DFT (PBE) gives ordered Na0.5Li1.5CO3 (C2/m) (under 12 GPa) a lattice constant a of 8.086 Å, a lattice constant b of 5.039 Å, a lattice constant c of 5.280 Å, a density of 2.679 g/cm³ and a mean distance to the nearest neighbour of 1.548 Å. PBE+U gives ZrCoRbF7 (Cmcm) a lattice constant a of 6.591 Å, a lattice constant b of 10.98 Å and a lattice constant c of 8.307 Å. DFT (PBE) predicts that FeZrBa2O6 (Fm-3m) (under 6 GPa) (remark: doubtful) has a lattice constant a of 7.999 Å, a density of 6.718 g/cm³, a mean distance to the nearest neighbour of 2.112 Å and a change in volume of -3.497 %. PBE+D3(BJ) predicts that ordered Hf0.2Ti0.8Se2 (P-3m1) (-0.8% (0001) biaxial strain) has a lattice constant a of 3.506 Å, a lattice constant c of 29.48 Å, a density of 6.135 g/cm³, a mean distance to the nearest neighbour of 2.563 Å, a shortest distance from Ti to its first shell of neighbours of 2.545 Å and a longest distance from Ti to its first shell of neighbours of 2.547 Å. Experimentally, InN (wurtzite, P63mc) at ambient pressure has a = 3.54, c = 5.74 Å and a density of 6810 kg/m³ (300 K). DFT (PBE) predicts that InN (under 3 GPa) has a lattice constant a of 3.553 Å, a lattice constant c of 5.741 Å, a density of 6.815 g/cm³ and a mean distance to the nearest neighbour of 2.166 Å. DFT (PBE) predicts that Pb6W2O10Br3Cl (Amm2) (-1% uniaxial strain along [001]) has a lattice constant a of 11.38 Å, a lattice constant b of 5.744 Å, a lattice constant c of 13.44 Å, a density of 7.738 g/cm³, a mean distance to the nearest neighbour of 2.276 Å and a shortest distance from W to its first shell of neighbours of 1.734 Å. DFT (PBEsol) predicts that Ir3Mn (Cmcm) (-2% (001) biaxial strain) has a lattice constant a of 5.272 Å, a lattice constant b of 9.138 Å, a lattice constant c of 4.320 Å, a density of 20.16 g/cm³, a mean distance to the nearest neighbour of 2.610 Å and a shortest distance from Ir to its first shell of neighbours of 2.603 Å. DFT (r2SCAN) predicts that AlCuTi2 (P4/mmm) (+1% (001) biaxial strain) has a lattice constant a of 2.845 Å, a lattice constant c of 15.01 Å, a density of 5.092 g/cm³, a mean distance to the nearest neighbour of 2.732 Å, a shortest distance from Cu to its first shell of neighbours of 2.673 Å and a longest distance from Cu to its first shell of neighbours of 2.845 Å. When Re (hcp, P63/mmc) at ambient pressure is measured, a = 2.761, c = 4.458 Å (293 K) and the density is 21 g/cm³ (293 K). DFT (r2SCAN) predicts that hcp Re (P63/mmc) (under 2.5 GPa) has a lattice constant a of 2.751 Å, a lattice constant c of 4.460 Å, a density of 21.16 g/cm³, a mean distance to the nearest neighbour of 2.738 Å, a shortest distance from Re to its first shell of neighbours of 2.738 Å and a longest distance from Re to its first shell of neighbours of 2.751 Å. DFT (PBEsol) predicts that TiVO4 (I-4m2) (+1.5% biaxial strain in the (110) plane) has a lattice constant a of 3.743 Å, a lattice constant c of 9.513 Å, a density of 4.058 g/cm³, a mean distance to the nearest neighbour of 1.915 Å, a shortest distance from V to its first shell of neighbours of 1.907 Å and a longest distance from V to its first shell of neighbours of 1.937 Å. PBE+D3(BJ) predicts that MoSbBr (P-6m2) has a lattice constant a of 3.239 Å, a lattice constant c of 14.26 Å, a density of 7.629 g/cm³, a mean distance to the nearest neighbour of 2.717 Å, a shortest distance from Mo to its first shell of neighbours of 2.651 Å and a longest distance from Mo to its first shell of neighbours of 2.784 Å. DFT (PBEsol) gives Pb4AuPd3Na4 (C222) a lattice constant a of 9.219 Å, a lattice constant b of 10.33 Å, a lattice constant c of 5.638 Å, a density of 8.890 g/cm³ and a mean distance to the nearest neighbour of 2.879 Å. DFT (PBEsol) predicts that ordered Ga0.5Al0.5As (P-4m2) has a lattice constant a of 4.015 Å, a lattice constant c of 11.32 Å, a density of 4.488 g/cm³, a mean distance to the nearest neighbour of 2.455 Å, a shortest distance from Al to its first shell of neighbours of 2.456 Å and a longest distance from Al to its first shell of neighbours of 2.459 Å. DFT (PBEsol) predicts that Pt3Cs2S2Se2 (Fmm2) (+1% (001) biaxial strain) has a lattice constant a of 6.574 Å, a lattice constant b of 11.21 Å, a lattice constant c of 13.55 Å, a density of 7.138 g/cm³, a mean distance to the nearest neighbour of 2.683 Å and a shortest distance from Pt to its first shell of neighbours of 2.349 Å. DFT (PBE) gives Cr12Y2Sb7 (P3) a lattice constant a of 10.58 Å and a lattice constant c of 4.134 Å. DFT (PBEsol) gives In9ScLa2 (P-3m1) (+1% (0001) biaxial strain) a lattice constant a of 6.617 Å, a lattice constant c of 7.953 Å, a density of 7.466 g/cm³, a mean distance to the nearest neighbour of 3.198 Å, a shortest distance from In to its first shell of neighbours of 3.164 Å and a longest distance from In to its first shell of neighbours of 3.401 Å. Measurements on unstrained Nb2O5 (phase not stated) find a density of 4.47 g/cm³ (theoretical (fully dense)). DFT (PBE) gives Nb2O5 (Cmmm) (under uniaxial strain of -1.2% in the [100] direction) a lattice constant a of 3.805 Å, a lattice constant b of 13.28 Å, a lattice constant c of 3.883 Å, a density of 4.500 g/cm³, a mean distance to the nearest neighbour of 1.939 Å and a shortest distance from Nb to its first shell of neighbours of 1.910 Å. DFT (r2SCAN) predicts that ordered In0.5Al0.5P (R3m) (under uniaxial strain of -2.4% in the [11-20] direction) has a lattice constant a of 4.022 Å, a lattice constant c of 39.69 Å, a density of 3.713 g/cm³, a mean distance to the nearest neighbour of 2.420 Å, a shortest distance from Al to its first shell of neighbours of 2.355 Å and a longest distance from Al to its first shell of neighbours of 2.434 Å. DFT (PBEsol) gives ordered SnS0.125Te0.875 (Pmmm) (-2% (100) biaxial strain) a lattice constant a of 4.449 Å, a lattice constant b of 8.585 Å, a lattice constant c of 12.20 Å, a density of 6.683 g/cm³, a mean distance to the nearest neighbour of 3.009 Å and a shortest distance from Sn to its first shell of neighbours of 2.880 Å. DFT-LDA predicts that Zn3Cd4BeTe8 (Pm) has a lattice constant a of 7.526 Å, a lattice constant b of 4.319 Å, a lattice constant c of 14.29 Å, a density of 5.991 g/cm³, a mean distance to the nearest neighbour of 2.598 Å and a β of the conventional cell of 90.32 °. As measured, unstrained ZrTiO4 (orthorhombic, Pbcn) has a density of 5.15 g/cm³ (theoretical density from unit cell). DFT (PBEsol) predicts that ZrTiO4 (Pc) (-0.75% uniaxial strain along [100]) has a lattice constant a of 4.914 Å, a lattice constant b of 4.971 Å, a lattice constant c of 5.349 Å, a density of 5.194 g/cm³, a mean distance to the nearest neighbour of 1.909 Å and a shortest distance from Ti to its first shell of neighbours of 1.834 Å. In experiments on PdSe2 (distorted pyrite-type orthorhombic, Pbca), the density is 6.77 g/cm³. rev-vdW-DF2 predicts that PdSe2 (Pa-3) has a lattice constant a of 6.226 Å, a density of 7.274 g/cm³, a mean distance to the nearest neighbour of 2.511 Å, a shortest distance from Pd to its first shell of neighbours of 2.604 Å and a longest distance from Pd to its first shell of neighbours of 2.604 Å. DFT (PBEsol) gives HfTaNi6 (P-6m2) a lattice constant a of 5.130 Å, a lattice constant c of 4.251 Å, a density of 12.20 g/cm³, a mean distance to the nearest neighbour of 2.493 Å, a shortest distance from Ta to its first shell of neighbours of 2.566 Å and a longest distance from Ta to its first shell of neighbours of 2.613 Å. DFT (PBEsol) gives Cs4TiSnCl12 (P4/mmm) a lattice constant a of 7.259 Å, a lattice constant c of 10.25 Å, a density of 3.455 g/cm³, a mean distance to the nearest neighbour of 2.666 Å, a shortest distance from Cs to its first shell of neighbours of 3.612 Å and a longest distance from Cs to its first shell of neighbours of 3.650 Å. DFT (PBEsol) predicts that VNbCe2O8 (I-4) has a lattice constant a of 5.214 Å, a lattice constant c of 11.27 Å, a density of 5.987 g/cm³ and a mean distance to the nearest neighbour of 1.911 Å. DFT (r2SCAN) gives ordered WSi1.5Ge0.5 (Amm2) (+1.6% (001) biaxial strain) a lattice constant a of 4.658 Å, a lattice constant b of 4.658 Å, a lattice constant c of 7.854 Å, a density of 10.22 g/cm³, a mean distance to the nearest neighbour of 2.592 Å and a shortest distance from Si to its first shell of neighbours of 2.558 Å. DFT (PBE) gives HgSiN2 (P3m1) (-2.4% (11-20) biaxial strain) a lattice constant a of 3.099 Å, a lattice constant c of 5.816 Å, a density of 8.602 g/cm³, a mean distance to the nearest neighbour of 1.837 Å, a shortest distance from Si to its first shell of neighbours of 1.628 Å and a longest distance from Si to its first shell of neighbours of 1.628 Å. DFT (PBE) predicts that Al12Hf3Sc (P4mm) has a lattice constant a of 4.011 Å, a lattice constant c of 17.18 Å, a density of 5.432 g/cm³ and a mean distance to the nearest neighbour of 2.837 Å. DFT (PBEsol) gives ordered TiSi0.5Ge0.5 (P-6m2) a lattice constant a of 3.477 Å, a lattice constant c of 6.462 Å, a density of 4.822 g/cm³ and a mean distance to the nearest neighbour of 2.566 Å. DFT (PBEsol) predicts that CrMoLi4O8 (Amm2) (under uniaxial strain of -0.8% in the [010] direction) has a lattice constant a of 6.299 Å, a lattice constant b of 5.760 Å, a lattice constant c of 8.571 Å, a density of 3.244 g/cm³, a mean distance to the nearest neighbour of 1.783 Å and a shortest distance from O to its first shell of neighbours of 1.643 Å. PBE+U predicts that Al3NiSr2O8 (P21) has a lattice constant a of 5.260 Å, a lattice constant b of 8.933 Å, a lattice constant c of 8.550 Å and a β of the conventional cell of 93.80 °. DFT (PBEsol) gives Ni2FeMn (Cmmm) (+2.4% (100) biaxial strain) a lattice constant a of 4.880 Å, a lattice constant b of 7.255 Å, a lattice constant c of 2.531 Å, a density of 8.458 g/cm³, a mean distance to the nearest neighbour of 2.440 Å and a shortest distance from Mn to its first shell of neighbours of 2.440 Å.